First-principles data

r2SCAN+rVV10 predicts that rhombohedral ordered Mg<sub>0.5</sub>Hg<sub>0.5</sub>Se<sub>0.5</sub>S<sub>0.5</sub> (R3m) has a mean Bader charge (Mg) of 1.67 e, a mean Bader charge (Hg) of 0.45 e, a mean Bader charge (Se) of -0.74 e and a mean Bader charge (S) of -1.38 e. r2SCAN+rVV10 gives triclinic C<sub>15</sub>H<sub>13</sub>BrO<sub>4</sub> (P-1) a mean Bader basin volume (C) of 8.9 Å³, a mean Bader basin volume (H) of 6.2 Å³, a mean Bader basin volume (O) of 15.6 Å³ and a mean Bader basin volume (Br) of 34.0 Å³. DFT (r2SCAN) predicts that Fe4RhPt (F-43m) has a reflectance (450 nm) of 61 %, a reflectance (550 nm) of 57 %, a reflectance (633 nm) of 57 % and a reflectance (650 nm) of 58 %. DFT (r2SCAN) predicts that orthorhombic B4 Ca2 Rh3 Ru2 (Fmmm) has an elastic constant (C44) of 62.4 GPa, an elastic constant (C55) of 75.6 GPa and an elastic constant (C66) of 61.7 GPa. r2SCAN+rVV10 predicts that LaPSe (Pnma) has a hole mass (along a) of 1.3 m_e, a hole mass (along b) of 5.3 m_e and a hole mass (along c) of 11 m_e. DFT (r2SCAN) gives La3N2Se (Cmcm) a nearest neighbours (La–N) of 2.26 Å and a nearest neighbours (La–Se) of 3.20 Å. DFT (r2SCAN) predicts that YRuAl (Pnma) has an energy of formation of -0.59 eV/atom. r2SCAN+rVV10 predicts that orthorhombic Au1 Ba1 La1 Te3 (Pnma) has an energy of formation of -1.52 eV/atom. DFT (r2SCAN) gives ThPt3Si (I4mm) an absorption of a small sphere in water (400 to 700 nm) of 13 μm²/μm³ and an absorption of a small sphere in water (700 to 1350 nm) of 5.2 μm²/μm³. r2SCAN+rVV10 shifted to the HSE06 gap gives SO3 (P21/c) a refractive index at 589 nm (nearly perpendicular to the bc plane) of 1.65, a refractive index at 589 nm (along b) of 1.67 and a refractive index at 589 nm (at 6° from c) of 1.67. DFT (r2SCAN) predicts that tetragonal Ba1 Ca2 Pt1 Sr1 (P4/mmm) has a unscreened plasma energy of free electrons of 2.97 eV, a lowest plasmon of 7.13 eV, a plasmonic quality −ε1/ε2 at 633 nm of 0.88, a sunlight absorbed by an opaque piece of 42 %, a daylight through a 10 nm film of 54 % and a width of hyperbolic range of 0.00 eV. r2SCAN+rVV10 gives tetragonal Ga2 S1 Se2 (I4<sub>1</sub>md) a mean electron mass of 0.43 m_e. r2SCAN+U predicts that rhombohedral Fe1 Ni2 O6 Rh1 (R3) has a log moment slope with log volume of 0.52 and a hydrostatic bulk modulus of 201 GPa. hybrid DFT (HSE06) gives rhombohedral F6 Ge1 Hg1 (R-3) a computed band gap of 4.91 eV. r2SCAN+rVV10 predicts that Mg4NCl5 (C2/m) has an energy of formation of -1.88 eV/atom. DFT (r2SCAN) predicts that In2AlF6 (C2/m) has an elastic constant (C44) of 27.5 GPa, an elastic constant (C55) of 52.2 GPa, an elastic constant (C66) of 11.7 GPa, an elastic constant (C15) of -23.1 GPa, an elastic constant (C25) of 28.0 GPa and an elastic constant (C35) of 21.7 GPa. r2SCAN+U+rVV10 predicts that Rb2WBr6 (C2/m) has a mean Bader basin volume (Rb) of 28.4 Å³, a mean Bader basin volume (W) of 14.3 Å³ and a mean Bader basin volume (Br) of 35.9 Å³. DFT (r2SCAN) gives orthorhombic Ir3 Mo1 (Pmmn) a states at the Fermi level of 0.62 per eV per atom. DFT (r2SCAN) predicts that orthorhombic Eu3 Ir1 O7 (Cmcm) has a resistivity times mean free path along worst axis of 120 ×10⁻¹⁶ Ω m² and a spin polarisation of current of 100 %. DFT (r2SCAN) gives AgAsS2 (C2/c) a hole mass (at 15° from a) of 0.30 m_e, a hole mass (along b) of 0.50 m_e and a hole mass (at 15° from the normal to the ab plane) of 1.9 m_e. r2SCAN+U shifted to the HSE06 gap gives monoclinic rubidium vanadium(III) diphosphate (P2<sub>1</sub>/c) an onset of direct absorption at 1 per μm of 3.27 eV, a computed onset above band gap of 0.07 eV, an onset of direct absorption at 10 per μm of 5.30 eV, a direct absorption at 589 nm of 0.00 per μm and an efficiency of an ideal solar cell 0.5 μm thick by direct absorption of 2.1 %. DFT (r2SCAN) predicts that Zn2GaCr3Se8 (R-3m) has a computed least direct gap of 0.86 eV. r2SCAN+rVV10 predicts that hexagonal La3 Sb5 Ti1 (P6<sub>3</sub>/mcm) has a colour CIELAB (L*) of 74, a colour CIELAB (a*) of 4, a colour CIELAB (b*) of -1 and a colour CIELAB (C*) of 4. DFT (r2SCAN) gives BaLaPd2 (P21/m) a wavelength (dip in reflectance) of 470 nm and a reflectance (dip in reflectance) of 40 %.